Crystal & Space group & Case & Theory & Remark & Result \\
\hline
amorphous In-Ga-Zn oxide (In:Ga:Zn = 1:4:1) & - & O atom (bonded to 3 Ga; 2.66 Å from the defect) at interstitial H (charge -1; as H on metal; nearest metals In at 1.8 Å, Ga at 2.2 Å, Ga at 2.5 Å, Ga at 2.7 Å and In at 2.8 Å) & r2SCAN & such values missed their lab check; a learned potential made the glass; usually not the lowest form at this charge; includes a lasting rearrangement of the glass & quadrupole coupling C_Q of ¹⁷O 5.12 MHz; field-gradient asymmetry η 0.37 \\
amorphous Ga-Zn oxide (Ga:Zn = 1:1) & - & Ga atom (bonded to 4 O; 3.78 Å from the defect) at an O vacancy holding two H (charge 0; as two H on metals; the missing O was bonded to 2 Ga and 1 Zn; nearest metals Ga at 1.8 Å, Ga at 2.1 Å, Zn at 2.1 Å, Ga at 3.5 Å and Zn at 3.7 Å) & r2SCAN & not checked against measurements; a learned potential made the glass; with the core hole its sign may differ & initial-state Ga 1s binding-energy shift (relative to its element's mean in the defect-free film) -0.04 eV; initial-state Ga 1s binding-energy shift (relative to the same atom without the defect) 0.09 eV \\
elementary step Rh(hfac)* → Rh* + hfac* on the Rh(100) surface & - & hfac: hexafluoroacetylacetonate & RPBE//rev-vdW-DF2 & a bond is so stretched that an adsorbate may be little more than its pieces & activation barrier from the adsorbed reactant 0.39 eV \\
HfO2 & Pca21 & Sc on Hf's site next to Si on Hf's site, charge -2, spin 1/2, about C1 symmetry, nucleus: O with 1 Si at 1.69 Å, 1 Sc at 2.13 Å and 1 Hf at 2.17 Å, 1.69 Å from the atom with the most spin & HSE06 & the electron may be partly the host's own & principal ¹⁷O hyperfine value (smallest in size) -38.3 MHz; principal ¹⁷O hyperfine value (middle in size) -39.2 MHz; principal ¹⁷O hyperfine value (largest in size) -64.9 MHz; core-polarization part of the isotropic ¹⁷O hyperfine coupling 6.02 MHz \\
gaseous GeMe(NH2)3 & - & name: triamino(methyl)germane & G0W0@ωB97X-D3(BJ)//ωB97X-D3(BJ) & - & binding energy of occupied level 1 (counted from the highest, with levels of like energy grouped) 9.3 eV; binding energy of occupied level 2 (counted from the highest, with levels of like energy grouped) 9.6 eV; binding energy of occupied level 3 (counted from the highest, with levels of like energy grouped) 10.6 eV; binding energy of occupied level 4 (counted from the highest, with levels of like energy grouped) 11.7 eV; binding energy of occupied level 5 (counted from the highest, with levels of like energy grouped) 12.9 eV; binding energy of occupied level 6 (counted from the highest, with levels of like energy grouped) 13.4 eV \\
alpha-Al2O3 & R-3c & Be on Al's site, charge +2, spin 3/2, about C3 symmetry, nucleus: O with 3 Al at 1.89 to 2.00 Å, with the most spin, mean of 3 alike & PBEsol on HSE06 geometries & - & isotropic ¹⁷O hyperfine coupling a -8.88 MHz; axial ¹⁷O hyperfine coupling b (A∥ = a + 2b) -28.0 MHz; quadrupole coupling eQVzz/h of ¹⁷O -7.57 MHz; net spin on the atom (in its Voronoi cell) 0.598 electrons \\
iodine transfer to the surface (TiI4* → TiI3* + I*) on Al-terminated Al3Ti(110) with an initial Al adatom density of 17.1 nm⁻² & - & in-plane cell area 1.4 nm² & harmonic transition-state theory on r²SCAN+rVV10//rev-vdW-DF2 & the same calculation in rev-vdW-DF2 missed its lab check on clean surfaces' barriers; the saddle has no imaginary mode on a rigid slab; may be too fast, as any rise to the separated fragments isn't counted & log10 of the reaction probability per collision from the gas (300 °C) 0.0 \\
amorphous In2O3 & - & In atom (neighbours O at 2.11, 2.21, 2.22, 2.23, 2.45 and 2.51 Å; H at 1.92 Å; nearest metal In at 3.33 Å; 1.92 Å from the defect) at an O vacancy with one H 3.8 Å away (charge -1; as H on metal; the missing O was bonded to 3 In; the metals nearest to the vacant site are In at 1.8 Å, In at 1.9 Å, In at 2.2 Å, In at 3.5 Å and In at 3.5 Å) & HSE06 on r²SCAN geometries & such values missed their lab check, which had only other elements; a learned potential made the glass; it may ionize in a larger cell; metals trap two of the electrons, and in HSE06 such forms are almost never as stable as charge +1 & quadrupole coupling C_Q of ¹¹⁵In 221 MHz; field-gradient asymmetry η 0.46 \\
fluorinated rutile SnO2(110), with 9.3 F per nm² & - & reaction Sn* + 4 F* + 2 Si(CH3)3(OCH3)(g) → Sn vacancy + SnF2(OCH3)2(g) + 2 SiF(CH3)3(g) at a top Sn atom (originally bonded to 5 O and 1 F), 1.29 nm² cell & ωB97M-V//r²SCAN+rVV10 & r2SCAN+rVV10 missed its lab check on which materials etch; sensitive to the slab's thickness & overall reaction energy per atom removed 5.42 eV \\
a free-standing (110) film of 10 cation layers cut from zinc blende (F-43m) GaN & - & indexed on a 4.5 × 4.5 × 4.5 Å cell, 2×2 cell, with 3 HF taken up on each face per 57 Å² cell & r²SCAN+rVV10 & not checked against measurements & effective coordination number in cation layer 1 (counted from the surface, mean of both faces) 3.7; effective coordination number in cation layer 2 (counted from the surface, mean of both faces) 4.0; effective coordination number in cation layer 3 (counted from the surface, mean of both faces) 4.0; effective coordination number in cation layer 4 (counted from the surface, mean of both faces) 4.0; effective coordination number in cation layer 5 (counted from the surface, mean of both faces) 4.0 \\
the sublimation Al2(CH2SiMe3)4(dmae)2(s) → Al2(CH2SiMe3)4(dmae)2(g) (CH2SiMe3 has SMILES C[Si](C)(C)[CH2-]) & - & molecular crystal, space group C2/c, 2 formula units per primitive cell, hypothetical packing copied from the In analogue & r²SCAN-D4//rev-vdW-DF2 & the same calculation in rev-vdW-DF2 missed its lab check on differences between like compounds & static sublimation energy (no vibrations) 158.1 kJ/mol; sublimation enthalpy at 298 K (estimated as the static energy minus 2RT) 153.2 kJ/mol; D4 dispersion part of the static sublimation energy 112.1 kJ/mol \\
dissociation of adsorbed Zn(C2H5)2 into adsorbed Zn(C2H5) and adsorbed C2H5 on Ir(111) bearing 3.1 acetylacetonate ligands per nm² & - & 1.61 nm² cell, acac: acetylacetonate & RPBE//rev-vdW-DF2 & the layer has a lower arrangement that the search missed; the layer rearranges into a higher form than its reference, and a lower one may exist; the search may have missed a lower arrangement of the layer; getting through the layer probably has a higher barrier; it binds differently on the clean surface; the clean surface's cell may differ in width & energy of the transition state less that on the clean surface, both relative to the gas 2.42 eV \\